DFT (PBE) predicts that Ba2YCo4O8 (space group Cmmm) has a DOS within ~0.4 eV of E_F of 0.683 states/eV per atom, a spin polarisation near the Fermi level of -69.37 % and a largest single-site spin moment (m_max) of 1.943 Bohr magnetons.
DFT (PBEsol) gives Al10MoW (space group P312) ((0001) biaxial strain, ε = -2%) a DOS within ~0.4 eV of E_F of 0.189 states/eV per atom, an energy relative to the unstrained structure of 11.91 meV per atom and a ⟨σ_∥⟩ (tension positive) of -6.478 GPa.
r2SCAN+rVV10 predicts that PtCo2RuSi8 (space group Pmmm) has a DOS within ~0.4 eV of E_F of 0.292 states/eV per atom.
r2SCAN meta-GGA gives Ta3CN2 (space group C2/m) (-0.5% strain applied along the [100] axis) a DOS within ~0.4 eV of E_F of 0.341 states/eV per atom, an energy relative to the unstrained structure of 0.420 meV per atom and a uniaxial normal stress (compression negative) of -2.018 GPa.
DFT (PBEsol) predicts that Ni6FeMn (space group P4/mmm) (P = 2.5 GPa) has a DOS within ~0.4 eV of E_F of 0.901 states/eV per atom, a spin polarisation near the Fermi level of -18.44 % and a largest single-site spin moment (m_max) of 3.148 Bohr magnetons.
r2SCAN meta-GGA gives CsCl-type MnHg (space group Pm-3m) (+1% strain applied along the [001] axis) a DOS within ~0.4 eV of E_F of 0.440 states/eV per atom and a largest single-site spin moment (m_max) of 4.051 Bohr magnetons. Experimentally, unstrained MnHg (Pm-3m) has an ordered moment of 3.7 μB (powder, for Mn, neutron diffraction).
DFT (PBEsol) predicts that Co3LaBa2O7 (space group Pmmm) has a DOS within ~0.4 eV of E_F of 0.645 states/eV per atom, a spin polarisation near the Fermi level of -71.38 % and a largest single-site spin moment (m_max) of 2.031 Bohr magnetons.
r2SCAN meta-GGA gives WMoReS9 (space group P3m1) (remark: doubtful) a DOS within ~0.4 eV of E_F of 0.457 states/eV per atom.
DFT (PBE) predicts that Zr2NbN3 (space group Fmmm) has a DOS within ~0.4 eV of E_F of 0.407 states/eV per atom.
DFT-LDA gives FeTh2S5 (space group C2/c) (ferromagnetically ordered) a DOS within ~0.4 eV of E_F of 0.559 states/eV per atom, a spin polarisation near the Fermi level of -47.48 % and a largest single-site spin moment (m_max) of 2.525 Bohr magnetons.
DFT (PBEsol) gives ZrHf2Mg (space group Pmm2) a DOS within ~0.4 eV of E_F of 1.033 states/eV per atom.
DFT (PBE) predicts that VTiHf2N4 (space group P2/m) ((001) biaxial strain, ε = -0.8%) has a DOS within ~0.4 eV of E_F of 0.367 states/eV per atom, a largest single-site spin moment (m_max) of 1.146 Bohr magnetons, an energy relative to the unstrained structure of 2.061 meV per atom and a ⟨σ_∥⟩ (tension positive) of -4.006 GPa.
DFT-LDA predicts that ReWS2Se2 (space group Pm) ((001) biaxial strain, ε_∥ = +4.5%, ε_⊥ = 0) (remark: doubtful: the average over energy may be far from the value at the Fermi level itself, and can even change the other way) has a DOS within ~0.4 eV of E_F of 0.427 states/eV per atom.
DFT (PBEsol) predicts that CrMoB4 (space group P6/mmm) (+2.25% strain applied along the [1-100] axis) has a DOS within ~0.4 eV of E_F of 0.482 states/eV per atom and a largest single-site spin moment (m_max) of 1.740 Bohr magnetons.
DFT (PBEsol) gives HfTi2VO8 (space group P-4m2) (+1.2% biaxial strain in the (001) plane) a DOS within ~0.4 eV of E_F of 0.266 states/eV per atom, a spin polarisation near the Fermi level of 78.07 %, a largest single-site spin moment (m_max) of 0.845 Bohr magnetons, an energy relative to the unstrained structure of 3.059 meV per atom and a ⟨σ_∥⟩ (tension positive) of 3.573 GPa.
DFT (PBE) predicts that WZrGe2 (space group Pmmn) (with the lattice vectors of ZrTiGe2) has a DOS within ~0.4 eV of E_F of 0.651 states/eV per atom.
DFT (PBEsol) predicts that Nb3CS2 (space group P-3m1) (at 6 GPa) has a DOS within ~0.4 eV of E_F of 0.680 states/eV per atom.
r2SCAN meta-GGA predicts that LaRu4P12 (space group Im-3) (-1.5% biaxial strain in the (001) plane, other dimensions held) has a DOS within ~0.4 eV of E_F of 0.152 states/eV per atom.
r2SCAN meta-GGA gives TaWTe4 (space group P-3m1) a DOS within ~0.4 eV of E_F of 0.396 states/eV per atom.
DFT (PBEsol) gives WZrS2Se2 (space group Pm) a DOS within ~0.4 eV of E_F of 0.247 states/eV per atom.
LAK gives Fe5B2Si (space group I4/mcm) ((001) biaxial strain, ε = -2.4%) a DOS within ~0.4 eV of E_F of 0.459 states/eV per atom, a spin polarisation near the Fermi level of -38.40 % and a largest single-site spin moment (m_max) of 2.605 Bohr magnetons.
DFT-LDA predicts that IrRu2HfO8 (space group C2/m) (+2.4% strain along the [100] axis, no transverse cell relaxation) has a DOS within ~0.4 eV of E_F of 0.676 states/eV per atom.
DFT (PBEsol) predicts that Fe6CoPd5 (space group P4/mmm) (remark: doubtful) has a DOS within ~0.4 eV of E_F of 0.773 states/eV per atom.
DFT (PBE) predicts that PtNi2GeSi2 (space group Pmm2) has a DOS within ~0.4 eV of E_F of 0.281 states/eV per atom.